Computed values

When an added P atom (bonded to 3 Si at 2.29 to 2.35 Å; 0.5 Å into the Si from the interface) at a Si dangling bond (backed by three Si) with P in place of the Si (charge 0; 0.5 Å into the Si from the interface) in a stack of HfO2 on Si(001) is calculated with r2SCAN ΔSCF on HSE06 geometries (remark: atoms' shifts narrowly missed their lab check; one small model of the interface), the P 2p3/2 peak position in binding energy (zero at the Si VBM, one-point experimental calibration) is 128.50 eV.

We ran HSE06-D3(BJ)//r2SCAN+rVV10 on MoO2Cl2 adsorbed on a full inhibitor layer of aniline (bound by aniline + OH* → C6H6N* + H2O; 3.4 per nm²), less one molecule per cell, on a-SiO2 slab with 4.1 surface OH per nm² (1.45 nm² cell) (remark: not checked against measurements; one patch of a glass that a learned potential made; the slab has a lower form) and found that its molecular ΔE_ads (negative for binding) is -0.80 eV.